DFT results

| Crystal | Symmetry | Method | Remark | net magnetic moment μ [μB/atom] |
|---|---|---|---|---|
| BaTbAgS$_3$ | No. 12 | r2SCAN+rVV10 | 4f moments left out | 0.0 |
| xenotime YPO$_4$ | - | r2SCAN meta-GGA | - | 0.0 |
| quadruple perovskite YCu$_3$Cr$_4$O$_{12}$ | - | r2SCAN+U | - | 0.0 |
| LiYW$_2$O$_8$ | No. 13 | r2SCAN meta-GGA | - | 0.0 |
| Ga$_2$TeS$_2$ | No. 109 | HSE06 hybrid DFT | - | 0.0 |
| Sr$_3$Ta$_4$O$_{12}$F$_2$ | No. 166 | r2SCAN meta-GGA | - | 0.0 |
| ReZn$_{15}$Sn$_{16}$Sb$_{16}$P$_{16}$ | No. 1 | r2SCAN+rVV10 | the magnetic order is undecided | 0.0 |
| Tb$_4$CuS$_3$ | No. 65 | r2SCAN meta-GGA | 4f moments left out | 0.0 |
| RbIn4 | I4/mmm | r2SCAN+rVV10 | - | 0.0 |
| TiMoN$_2$ | No. 194 | HSE06 hybrid DFT | - | 0.1 |
| Zr$_6$Pb$_2$O | No. 128 | r2SCAN meta-GGA | - | 0.0 |
| ZnN$_2$H$_4$Te | No. 4 | r2SCAN+rVV10 | - | 0.0 |